Computed values

ionizing electron collision that splits a free ReI molecule to give I + Re⁺ + 2e
functional: ωB97M-V//ωB97X-D3(BJ)
remark: not checked against measurements; includes a large, rough spin-orbit shift; a ground state's spin is unsure
thermodynamic threshold (T = 0 K): 9.66 eV